Computed values

Within DFT-PBEsol, Al2GaIr2PdZr3 in No. 38 is found to have a formation enthalpy of -0.9 eV atom⁻¹.